{"compound": "CuAl2 (copper dialuminide)", "space_group": "I4/mcm", "system": "randomly placed Zn atoms on Al sites, c = 6.2/100 per lattice site, or 9% relative to Al sites only", "method": "DFT (PBEsol)", "RMS atomic displacement from lattice sites [angstrom]": 0.02, "maximum principal strain across cells, referenced to the volume-matched perfect crystal, with an uncertainty of up to 2 percentage points [%]": 1.1}
{"compound": "silicon vacancy with 2 added hydrogen atoms near the interface of Si2N2O on silicon(001)", "system": "z = 3.5 Å into Si, with z = 0 at interface 1", "method": "HISS", "remark": "one site in one model; a nearby site is lower; a lower state of another sort isn't counted; a broken-symmetry spin state; includes a wider rearrangement of the stack; not checked against measurements", "E_bind (positive = bound) referenced to 2 H atoms in vacuum, E_F = E_C of Si [eV]": 6.80}
{"compound": "HfZrO4 (HZO)", "space_group": "Pc", "system": "gallium–silicon defect pair (Ga_Hf–Si_Hf), polar orthorhombic phase, Hf and Zr in alternate (001) planes, charge 0, spin 1/2, about C1 symmetry, nucleus: O with 1 Si at 1.91 Å, 1 Hf at 2.10 Å, 1 O at 2.17 Å and 1 Zr at 2.23 Å, 2.17 Å from the atom with the most spin", "method": "r2SCAN on HSE06 geometries", "remark": "a lower, rearranged state exists", "¹⁷O C_Q [MHz]": -3.36, "net unpaired spin inside the atomic Voronoi polyhedron [electrons]": 0.285}
{"compound": "amorphous indium gallium zinc oxide with an atomic ratio of In:Ga:Zn = 1:3:6", "system": "O atom (bonded to 1 In, 1 Ga and 1 Zn; 2.74 Å from the defect) at an O vacancy holding two H (charge +2; as one H on metal and a hydroxyl; the missing O was bonded to 1 Ga and 3 Zn; nearest metals Ga at 1.6 Å, Zn at 2.1 Å, Zn at 2.1 Å, Zn at 2.6 Å and In at 3.4 Å)", "method": "LAK on r2SCAN geometries", "remark": "such values missed their lab check; a learned potential made the glass", "¹⁷O quadrupole coupling constant (C_Q) [MHz]": 4.77}
{"compound": "atomic N on the Mo/Si-terminated tetragonal MoSi2(110) surface", "system": "lowest-energy site at a coverage of 1.9 N/nm²", "method": "r2SCAN+rVV10 on rescaled rev-vdW-DF2 geometries", "remark": "the same calculation in rev-vdW-DF2 missed its lab check on pure metals", "binding energy of N to the surface with respect to gaseous NH3 minus 3/2 H2 (negative when exothermic) [eV]": -0.46}
{"compound": "C_O with added H near the a-HfO2/a-InGaZnO4 interface", "system": "z = 3.1 Å into amorphous InGaZnO4, with z = 0 at interface 1", "method": "TASK", "remark": "one site in one model; one charge is only metastable; the glass itself may hold the carrier; the passivant doesn't stay bonded at the defect; includes a wider rearrangement of the stack; an unsure charge correction; its depth differs with its charge; the same calculation in HSE06 missed its lab check", "thermodynamic transition level ε(+7/+3) relative to the valence band maximum of amorphous InGaZnO4 [eV]": 2.52, "thermodynamic transition level ε(+5/+4) relative to the valence band maximum of amorphous InGaZnO4 [eV]": 2.65}
{"compound": "diamond cubic Si", "space_group": "Fd-3m", "system": "Au on Si's site next to interstitial Si, net spin 0 μB at charge +1 and 1 μB at charge 0", "method": "DFT (r2SCAN)", "remark": "it has rearranged away from the named sites; one charge is never the lowest (negative U); this method missed its lab check", "ε(+/0) − E_v [eV]": 0.66, "donor ionization energy (+/0) [eV]": 0.11}
{"compound": "diamond (carbon)", "system": "tin–vacancy defect pair (Sn_C–Vac_C), charge -1, spin 1/2, about C2h symmetry, nucleus: C with 3 C at 1.51 Å and 1 Sn at 2.08 Å, 2.84 Å from the atom with the most spin, mean of 2 alike", "method": "DD-PBE0 on HSE06 geometries", "¹³C isotropic hyperfine parameter a_iso [MHz]": -8.96, "¹³C anisotropic hyperfine parameter b (A∥ = a + 2b) [MHz]": -0.88, "net unpaired spin inside the atomic Voronoi polyhedron [electrons]": -0.008}
{"compound": "NbP (niobium phosphide)", "space_group": "I41md", "system": "free-standing 1.09 nm thick (112) film, non-symmetric slab, 10 layers of atoms, niobium-terminated upper face decorated with ordered nitrogen adatoms at an areal density of 3.4 nm⁻²", "method": "DFT (r2SCAN)", "remark": "magnetic here, unlike the bulk, perhaps spuriously", "relaxed interlayer spacing d_1,2 (layers numbered from the top) [angstrom]": 0.048, "relaxed interlayer spacing d_2,3 (layers numbered from the top) [angstrom]": 1.955, "relaxed interlayer spacing d_3,4 (layers numbered from the top) [angstrom]": 0.440}
{"compound": "MgAl2O4 in non-crystalline form", "system": "one H2O molecule, lowest-energy solute site in one amorphous cell, centred 1.85 Å from the nearest atom of the solute-free host, minimum solute–host separation r(H–O) = 1.48 Å", "method": "r2SCAN on r2SCAN+rVV10 geometries", "remark": "not checked against measurements; a learned potential made the glass; bonds of the glass change; for the intact gas, which may also react with the glass", "E_sol (vs. free gas, < 0 if bound) [eV]": -0.05}
{"compound": "aqueous cleavage of the Si-O bond of Si-OH at a bridgehead of the cage Si(OSiH2O)3SiH (a cluster model of SiO2) by acid hydrolysis with H3O⁺", "system": "extra explicit waters: 3, etchant: 1 M, mechanism: associative", "method": "ωB97M-V/SMD//B3LYP-D4", "remark": "this method missed its lab check; the change with temperature is unreliable; probably too high, as the hydronium must stay beside the bond", "activation free energy at 80 °C (largest rise from the reactants or any earlier minimum) [kJ mol⁻¹]": 95.2, "log10 k (Eyring, per bond, k in s⁻¹, 80 °C, 1 M etchant)": -1.2, "activation free energy at 160 °C (largest rise from the reactants or any earlier minimum) [kJ mol⁻¹]": 111.8, "log10 k (Eyring, per bond, k in s⁻¹, 160 °C, 1 M etchant)": -0.5}
{"compound": "a Si dangling bond (backed by three Si) near the interface of HfSiO4 on Si(001)", "system": "0.5 Å into the Si from interface 2, the lower (001) face of Si against HfSiO4, total charge 0, reaction: Si-F + H2O → Si-OH + HF", "method": "HISS", "remark": "one path at one site in one model; an end point may not be fully relaxed; not checked against measurements", "energy of the initial state with respect to a lone neutral passivated site and a free H2O molecule [eV]": 0.03, "energy of the activated complex (ref. charge-neutral passivated site alone and free H2O) [eV]": 0.66, "final-state energy minus the summed energies of the separate neutral passivated site and gas-phase H2O molecule [eV]": -0.02}
{"compound": "a shorted capacitor of polar (Pca21) Hf0.5Zr0.5O2 (111) between Ru(0001) electrodes", "system": "6 cation planes thick, ordered alloy, hcp Ru strained to fit the film, abrupt single-domain model, polarization counted from cubic fluorite, with Ta in place of the metal of the electrode's first plane at its top interface, polarized away from the top interface", "method": "r2SCAN+rVV10", "remark": "not checked against measurements", "average out-of-plane polar displacement of cations relative to anions in the bulk [angstrom]": 0.17}
{"compound": "baddeleyite-type hafnium dioxide", "system": "silicon–nitrogen defect pair (Si_Hf–N_i), charge +2, spin 1/2, about C1 symmetry, nucleus: Hf with 7 O at 2.01 to 2.31 Å, 3.18 Å from the atom with the most spin", "method": "PBEsol on HSE06 geometries", "remark": "the isotropic part lacks core polarization", "Hf-177 isotropic HFCC [MHz]": 25.2, "¹⁷⁷Hf dipolar HFC A_dip (A∥ = A_iso + 2A_dip) [MHz]": 3.34}
{"compound": "the reaction H2* → 2 H* on Mo(321) precovered with 1.8 C6H6 per nm²", "system": "1.67 nm² cell", "method": "optB88-vdW//rev-vdW-DF2", "remark": "not checked against measurements; it may split as it lands", "reaction energy at infinite separation of the adsorbed species [eV]": -1.22}
{"compound": "atomic S on the Si/Ti-terminated C54-TiSi2(131) surface", "system": "axes a < b < c, 1.4 S atoms/nm², most stable site", "method": "rev-vdW-DF2", "remark": "this method missed its lab check on pure metals", "energy change on adsorbing one sulfur atom from gaseous H2S, leaving H2 in the gas phase (negative if energy is released) [eV]": -2.36}
{"compound": "(101)-oriented α-cristobalite SiO2 with a single-silanol surface concentration of 4.9 × 10¹⁴ cm⁻²", "system": "N atom (in H3N2Ni; bonded to 2 H, N and Ni) of the adsorbed product of the step O-Ni(acac)* + N2H4 → O-Ni(NHNH2)* + Hacac (earlier: Ni(acac)2 binds at O-H and loses acac as Hacac), surface coverage 0.61 nm⁻²", "method": "r2SCAN on r2SCAN+rVV10 geometries", "remark": "the product may have lower forms", "N Bader charge (ground state) [e]": -0.82, "Bader atomic charge q(N) in the core-hole final state, hole charge counted [e]": -0.97, "ΔN_Bader of the adsorbate (core-hole state minus ground state, overestimates charge transfer)": 0.26}
{"compound": "Ru(0001)-(1×1)-H with H in all fcc hollows", "system": "F atom (bonded to C) of intact adsorbed CF, surface coverage 0.99 nm⁻²", "method": "RPBE ΔSCF on r2SCAN+rVV10 geometries", "remark": "not checked against measurements; at best metastable, as a reacted form is lower; a bond of the surface opens", "F 1s BE shift (after adding the work function of the surface without adsorbates, reference: F attached to H in HF vapor) [eV]": -3.51}
{"compound": "aqueous [B(H2PO4)2(OH)(H2O)]", "system": "tetrahedral, singlet, ligand bound by 2 phosphoryl O, protonated at phosphoryl O ×4; ligand, in any protonation state: phosphate", "method": "ωB97M-V/SMD//B3LYP-D4 with no outer waters", "lowest Wiberg bond order from B to the ligand's phosphoryl O": 0.74, "highest Wiberg bond order from B to the ligand's phosphoryl O": 0.75, "Wiberg bond order of the B–hydroxide bond": 0.91, "B–OH2 Wiberg bond index": 0.59}
{"compound": "wurtzite aluminum nitride", "space_group": "P63mc", "system": "germanium–lithium defect pair (Ge_Al–Li_Al), charge +1, spin 1, about C1 symmetry, nucleus: Al with 4 N at 1.87 to 1.89 Å, 1.89 Å from the atom with the most spin, mean of 2 alike", "method": "hybrid DFT (HSE06)", "remark": "the ground state is unsure; the isotropic part lacks core polarization", "smallest-magnitude principal component of A(²⁷Al) [MHz]": -12.1, "aluminum-27 A-tensor principal value ranked second by magnitude [MHz]": -13.8, "principal ²⁷Al hyperfine coupling of largest magnitude [MHz]": -14.2}
{"compound": "argutite (germanium oxide)", "system": "mercury-for-germanium substitution (Hg_Ge), charge +1, spin 1/2, about D2h symmetry, nucleus: Ge with 6 O at 1.83 to 1.91 Å, 3.5 Å from the atom with the most spin, mean of 4 alike", "method": "DD-PBE0 on HSE06 geometries", "⁷³Ge quadrupolar coupling constant [MHz]": 26.4, "net unpaired spin inside the atomic Voronoi polyhedron [electrons]": 0.000}
{"compound": "hydroxylated α-Al2O3(0001), with 5.1 terminal OH and 5.1 bridging OH per nm²", "system": "reaction O-H* + Si2Cl6 → O-Si(SiCl3)Cl2* + HCl (first ligand exchange; SiCl3 = trichlorosilyl), 1.37 nm² cell", "method": "HSE06-D3(BJ)//r2SCAN+rVV10", "calculated band gap of the thin slab before the reaction step (surface states included) [eV]": 6.73, "vacuum-aligned highest occupied eigenvalue of the initial slab [eV]": -8.36, "energy of the slab's lowest unoccupied state relative to the vacuum level before reaction [eV]": -1.63, "calculated thin-slab band gap including surface states at the transition state [eV]": 6.04, "calculated energy gap of the reacted thin slab including surface states once any gaseous product has left [eV]": 6.44, "highest occupied orbital energy E_HOMO of the reacted slab (vacuum level at zero, any gaseous product desorbed) [eV]": -8.36}
{"compound": "SnO2 in non-crystalline form", "system": "reaction Sn-O + HBr → Sn-Br + H-O of one molecule with one Sn-O bond, one typical bond, r = 2.05 Å, θ(Sn–O–Sn) = 102°/130° to it, nearest neighbors of attacked Sn: 6 O, of leaving O: 3 Sn", "method": "transition-state theory on r2SCAN+rVV10", "remark": "not checked against measurements; a learned potential made the glass; other bonds change too; may be several orders of magnitude too high; the search is unsure in glasses with a metal; includes a lasting rearrangement of the glass; no tunnelling or back reaction", "log10 of the reaction rate per bond in s⁻¹ at 25 °C, in equilibrium with the gas at 1 bar": -79.4}
{"compound": "gaseous triaz", "system": "name: the neutral radical of the 1,3-diisopropyltriazenido ligand", "method": "G0W0@ωB97X-D3(BJ)//ωB97X-D3(BJ)", "remark": "not checked against measurements", "negative of the energy of occupied level 13 relative to vacuum, counted from the highest, degenerate levels grouped [eV]": 14.9, "negative of the energy of occupied level 14 relative to vacuum, counted from the highest, degenerate levels grouped [eV]": 15.3, "negative of the energy of occupied level 15 relative to vacuum, counted from the highest, degenerate levels grouped [eV]": 15.7, "negative of the energy of occupied level 16 relative to vacuum, counted from the highest, degenerate levels grouped [eV]": 15.7, "negative of the energy of occupied level 17 relative to vacuum, counted from the highest, degenerate levels grouped [eV]": 16.1, "negative of the energy of occupied level 18 relative to vacuum, counted from the highest, degenerate levels grouped [eV]": 17.2}
{"compound": "gas-phase loss of an Cl atom from SbCl3(thf), giving SbCl2(thf)", "system": "thf: tetrahydrofuran", "method": "CCSD(T)//ωB97X-D3(BJ)", "remark": "not checked against measurements", "bond dissociation energy (BDE) at 0 K [eV]": 3.44}
{"compound": "amorphous indium gallium zinc oxide with an atomic ratio of In:Ga:Zn = 1:3:2", "system": "O atom (neighbours Ga at 1.82 Å (which has 4 O), Zn at 1.90 Å (4 O), In at 2.18 Å (5 O); 3.05 Å from the defect) at an O vacancy (charge 0; the missing O was bonded to 2 Ga and 1 Zn; nearest metals Ga at 1.7 Å, Ga at 1.7 Å, Zn at 2.8 Å, Ga at 3.2 Å and Ga at 3.3 Å), 1 eV smearing, energy calibration from the experimental ZnO peak position", "method": "r2SCAN with a full core hole", "remark": "not checked against measurements; a learned potential made the glass", "oxygen K-edge photoabsorption cross section at peak 1 of 2 [Mb]": 0.88, "σ_abs at O K-edge peak 2 of 2 [Mb]": 0.99}
{"compound": "bare Ta(110)", "system": "adsorbed product of the step SiH4 → SiH3* + H*, coverage 0.81 per nm²", "method": "r2SCAN on r2SCAN+rVV10 geometries", "remark": "the product may have lower forms", "work function of the adsorbate-covered surface [eV]": 4.77}
{"compound": "bixbyite indium sesquioxide", "system": "molybdenum-for-indium substitution (Mo_In), charge +1, spin 1, on the In site with 6 O at a mean 2.19 Å, about C2 symmetry, nucleus: In with 6 O at 2.11 to 2.24 Å, 3.85 Å from the atom with the most spin, mean of 2 alike", "method": "DD-PBE0 on HSE06 geometries", "C_Q(¹¹⁵In) [MHz]": -139, "net unpaired spin inside the atomic Voronoi polyhedron [electrons]": 0.001}
{"compound": "tetragonal SrTiO3(001) surface with SrO termination, bare to begin with, plus 0.8 adsorbed HBr per nm²", "system": "reaction HBr(g) → HBr(surface, split or whole), surface area of 1.21 nm² per cell", "method": "HSE06//r2SCAN+rVV10", "remark": "not checked against measurements", "mean differential reaction energy over the range from zero to this coverage [eV]": -2.74}
{"compound": "clean Cu(111)", "system": "band of the C-C stretch of CH bonded to two C (mixed with the bend of CH bonded to two C; the 3rd highest in wavenumber of 3 such; one mode per cell) at the reacting site after the step aniline → NHPh* + H* (aniline dissociates at a bond to H), in-plane cell area of 0.9 nm²", "method": "rev-vdW-DF2", "remark": "not checked against measurements; the product may have lower forms", "out-of-plane IR intensity per cell [km/mol]": 0.3}
{"compound": "Mo3Si (trimolybdenum silicide)", "space_group": "Pm-3n", "system": "iridium interstitial defect (Ir_i)", "method": "PBEsol on r2SCAN geometries", "remark": "not checked against measurements", "solution energy of Ir relative to bulk Ir [eV]": 5.82}
{"compound": "bond-breaking step N2O* → N2* + O* on oxygen-precovered rhodium (111), 9.9 O nm⁻²", "system": "in-plane cell area 1.01 nm²", "method": "r2SCAN+rVV10//rev-vdW-DF2", "remark": "not checked against measurements; the layer rearranges into a higher form than its reference, and a lower one may exist; the search may have missed a lower arrangement of the layer; the slab's lower magnetic state isn't used", "reaction energy at infinite separation of the adsorbed species [eV]": -1.50}